compound  symmetry  theory  result  measured
Cs2TeBr2F4  P-1  r²SCAN  density 4.02 g/cm³; energy above competing phases 32 meV/atom; cohesive energy 3.28 eV/atom  -
Mn₇CoSr₈Se₈O₄₈  P312  r2SCAN+U  density 4.68 g/cm³; energy above competing phases 88 meV/atom  -
Sc₂Se₃  Fddd  r2SCAN+rVV10  density 4.55 g/cm³; energy above competing phases -99 meV/atom; cohesive energy 5.28 eV/atom  density = 4.55 g/cm³ (Sc2S3 type, orthorhombic, 298 K), cohesive energy = 4.91 eV per atom (heats of formation)
Zr₃P₂SeI  R3m  r2SCAN+D4  density 5.64 g/cm³; energy above competing phases 57 meV/atom; states at Fermi level 0.50 per eV per atom  -
RuAc₅S₄  I4/m  r²SCAN  density 7.79 g/cm³; energy above competing phases 25 meV/atom; cohesive energy 5.42 eV/atom; states at Fermi level 0.98 per eV per atom  -
Ti₉Hf₃K₄N₁₆  Pm  r²SCAN  density 5.95 g/cm³; energy above competing phases 49 meV/atom; cohesive energy 5.97 eV/atom; states at Fermi level 0.25 per eV per atom  -
Pd₄Ni₄W₃  C2/m  r²SCAN  density 13.68 g/cm³; energy above competing phases 44 meV/atom; cohesive energy 5.39 eV/atom; states at Fermi level 0.59 per eV per atom  -
MgCs₄I₆  R-3c  r²SCAN  density 3.96 g/cm³; energy above competing phases 14 meV/atom; cohesive energy 2.73 eV/atom  -
Co₁₄Th₂B  P4₂/mnm  r²SCAN  density 9.94 g/cm³; energy above competing phases 3 meV/atom; cohesive energy 5.07 eV/atom; states at Fermi level 0.69 per eV per atom  -
Mo₃Fe₂Li₂O₁₂  Pbcn  r2SCAN+U  density 3.50 g/cm³; energy above competing phases 24 meV/atom  Mo3Fe2Li2O12 (Pnma): density = 4.19 g/cm³ (single crystal, X-ray density, X-ray diffraction)
β-FeBiO₃  -  r2SCAN+U  density 8.64 g/cm³; energy above competing phases 23 meV/atom  FeBiO3 (R3c): density = 8.37 g/cm³
TaV2Au2C2  P63/mmc  r²SCAN  density 12.77 g/cm³; cohesive energy 6.05 eV/atom; states at Fermi level 0.492 per eV per atom  -